First-principles data

Task: estimate the DFT-PBEsol result for Li2MgIn (Fm-3m) (remark: not checked against measurements).
Answer: G/A (ballistic) across (001) 0.637 ×10¹⁵ S/m², G/A (ballistic) across (110) 0.661 ×10¹⁵ S/m², G/A (ballistic) across (111) 0.685 ×10¹⁵ S/m² and ballistic conductance per area, mean over all planes 0.663 ×10¹⁵ S/m²

Q: What does DFT-r2SCAN give for AlB$_{2}$ (P6/mmm) (remark: not checked against measurements)?
A: The G/A (ballistic) across (0001) is 1.02 ×10¹⁵ S/m², the G/A (ballistic) across (10$\bar{1}$0) is 0.744 ×10¹⁵ S/m², the G/A (ballistic) across (11$\bar{2}$0) is 0.708 ×10¹⁵ S/m², the G/A (ballistic) across (10$\bar{1}$1) is 0.823 ×10¹⁵ S/m² and the ballistic conductance per area, mean over all planes is 0.819 ×10¹⁵ S/m².

Task: estimate the DFT-PBEsol result for Al$_{6}$Re (Cmcm) (relaxed using the r2SCAN functional, b the shortest axis and c the longest).
Answer: G/A (ballistic) across (111) 0.256 ×10¹⁵ S/m²

Q: What does LAK give for NiSi (Pmmn) (r2SCAN structure, axes a < b < c)?
A: The G/A (ballistic) across (111) is 0.527 ×10¹⁵ S/m².

Task: estimate the DFT-PBEsol result for CaNiIn$_{2}$ (Cmcm) (structure optimized with r2SCAN, axes chosen so that b > c > a).
Answer: G/A (ballistic) across (001) 0.604 ×10¹⁵ S/m², G/A (ballistic) across (100) 0.525 ×10¹⁵ S/m², G/A (ballistic) across (010) 0.389 ×10¹⁵ S/m², G/A (ballistic) across (110) 0.516 ×10¹⁵ S/m², G/A (ballistic) across (101) 0.546 ×10¹⁵ S/m² and G/A (ballistic) across (011) 0.566 ×10¹⁵ S/m²

Task: estimate the LAK result for Pd5HgP (P4/mmm) (r2SCAN structure).
Answer: G/A (ballistic) across (001) 0.542 ×10¹⁵ S/m², G/A (ballistic) across (100) 0.496 ×10¹⁵ S/m², G/A (ballistic) across (110) 0.539 ×10¹⁵ S/m², G/A (ballistic) across (101) 0.528 ×10¹⁵ S/m² and G/A (ballistic) across (111) 0.540 ×10¹⁵ S/m²

Q: What does r2SCAN + spin-orbit coupling give for LuPdAl (P$\bar{6}$2m) (remark: not checked against measurements; the lattice has imaginary phonons at 295 K in one or more functionals)?
A: The G/A (ballistic) across (0001) is 0.735 ×10¹⁵ S/m², the G/A (ballistic) across (10$\bar{1}$0) is 0.432 ×10¹⁵ S/m², the G/A (ballistic) across (11$\bar{2}$0) is 0.439 ×10¹⁵ S/m², the G/A (ballistic) across (10$\bar{1}$1) is 0.731 ×10¹⁵ S/m² and the ballistic conductance per area, mean over all planes is 0.601 ×10¹⁵ S/m².

Q: What does DFT-r2SCAN give for YNi$_{4}$Si (Cmmm) (a < b setting) (remark: not checked against measurements)?
A: The G/A (ballistic) across (111) is 0.660 ×10¹⁵ S/m² and the ballistic conductance per area, mean over all planes is 0.670 ×10¹⁵ S/m².

Task: estimate the r2SCAN (VASP) result for alpha-Ti (remark: not checked against measurements; the lattice has imaginary phonons at 295 K in one or more functionals).
Answer: G/A (ballistic) across (0001) 0.674 ×10¹⁵ S/m², G/A (ballistic) across (10$\bar{1}$0) 0.586 ×10¹⁵ S/m², G/A (ballistic) across (11$\bar{2}$0) 0.601 ×10¹⁵ S/m², G/A (ballistic) across (10$\bar{1}$1) 0.611 ×10¹⁵ S/m² and ballistic conductance per area, mean over all planes 0.622 ×10¹⁵ S/m²

Task: estimate the DFT-PBEsol result for TaNiTe2 (Pmna) (r2SCAN structure, axes c < b < a) (remark: without dispersion, so weakly bound layers or chains may lie too far apart).
Answer: G/A (ballistic) across (001) 0.321 ×10¹⁵ S/m², G/A (ballistic) across (100) 0.121 ×10¹⁵ S/m², G/A (ballistic) across (010) 0.0840 ×10¹⁵ S/m², G/A (ballistic) across (110) 0.114 ×10¹⁵ S/m², G/A (ballistic) across (101) 0.274 ×10¹⁵ S/m² and G/A (ballistic) across (011) 0.267 ×10¹⁵ S/m²

Task: estimate the DFT-HSE06 result for Nb$_{3}$Ru$_{5}$B$_{2}$ (P4/mbm) (at the r2SCAN equilibrium geometry).
Answer: G/A (ballistic) across (001) 0.378 ×10¹⁵ S/m², G/A (ballistic) across (100) 0.0857 ×10¹⁵ S/m², G/A (ballistic) across (110) 0.0870 ×10¹⁵ S/m², G/A (ballistic) across (101) 0.365 ×10¹⁵ S/m² and G/A (ballistic) across (111) 0.352 ×10¹⁵ S/m²

Task: estimate the RPBE result for CrB-type NbB (remark: not checked against measurements).
Answer: G/A (ballistic) across (111) 0.503 ×10¹⁵ S/m² and ballistic conductance per area, mean over all planes 0.521 ×10¹⁵ S/m²

Task: estimate the DFT-HSE06 result for CaGa$_{2}$ (P6$_{3}$/mmc) (at the r2SCAN equilibrium geometry).
Answer: G/A (ballistic) across (0001) 0.0643 ×10¹⁵ S/m², G/A (ballistic) across (10$\bar{1}$0) 0.101 ×10¹⁵ S/m², G/A (ballistic) across (11$\bar{2}$0) 0.101 ×10¹⁵ S/m² and G/A (ballistic) across (10$\bar{1}$1) 0.0941 ×10¹⁵ S/m²

Q: What does DFT-r2SCAN give for Heusler ScPd2In (Fm-3m) (r2SCAN structure) (remark: the lattice has imaginary phonons at 295 K in one or more functionals)?
A: The G/A (ballistic) across (001) is 0.693 ×10¹⁵ S/m², the G/A (ballistic) across (110) is 0.754 ×10¹⁵ S/m² and the G/A (ballistic) across (111) is 0.802 ×10¹⁵ S/m².

Q: What does r2SCAN + spin-orbit coupling give for Sc$_{3}$GaC (Pm$\bar{3}$m) (at the r2SCAN equilibrium geometry) (remark: its Fermi surface is small, so slight doping could change this greatly)?
A: The G/A (ballistic) across (001) is 0.0313 ×10¹⁵ S/m², the G/A (ballistic) across (110) is 0.0284 ×10¹⁵ S/m² and the G/A (ballistic) across (111) is 0.0291 ×10¹⁵ S/m².

Q: What does DFT-r2SCAN give for LuPd$_{2}$Ge (Pnma) (r2SCAN-optimized geometry, lattice parameters a > b > c)?
A: The G/A (ballistic) across (111) is 0.227 ×10¹⁵ S/m².